DFT results

We ran r2SCAN on the (Ta_{Hf}–Y_{Hf}) defect complex in monoclinic HfO₂ (space group P2₁/c) (in the q = 0 charge state) and found that its Bader charge on a single O atom at 4.2 Å from the defect centre is -1.35 e.
We ran r2SCAN on the (Y_{Al}–Hᵢ) defect complex in alpha-Al₂O₃ (charge +1, atom: O with 1 H at 0.99 Å, 3 Al at 1.93 to 2.19 Å and 1 Y at 2.40 Å, 1.0 Å from the defect) and found that its ground-state Bader charge of O is -1.55 e and its Bader charge difference Δq of O (defective minus pristine crystal) is 0.12 e.
When an O atom (bonded to C and Hf; one of 4 alike) of intact adsorbed Hf(OEt)4 on a-SiO₂ (4.1 Si-CH₃/nm²) (coverage = 0.34/nm2) is calculated with r²SCAN on r²SCAN+rVV10 geometries (remark: one small patch, and a learned potential made the glass), the Bader charge on O in the ground state is -1.23 e, the net Bader charge of the core-ionized oxygen atom, core-hole charge included is -0.71 e, the adsorbate's uptake of Bader electrons in response to core ionisation (overstates the charge transfer) is 0.06 and the full span of initial-state O 1s XPS shifts within the set of like atoms (highest − lowest) is 0.22 eV.